DFT results

Task: estimate the HSE06 result for lead on the aluminum site (PbAl) (10-fold site) in Al8 La1 Mn4 (#12) (1-in-16 replacement) (remark: not the ground state).
Answer: electronic density of states near the Fermi level (within about 0.4 eV) 0.345 states/eV per atom, spin polarisation near the Fermi level -31.60 %, net magnetic moment of the simulation cell (spin only) 28.85 μB and largest local spin magnetic moment μ_spin 3.977 μB

Task: estimate the SevenNet-l3i5 (machine-learned potential) result for Fe1 Ta5 (#123).
Answer: formation energy per atom 0.0 eV per atom

Q: What does HISS give for the (101) alpha″-Fe8N surface (4.1 Å thick film)?
A: The net spin moment is 2.8 μB/atom.

Task: estimate the PBEsol result for Al1 S6 Y4 (#5).
Answer: volume per atom 21 A^3/atom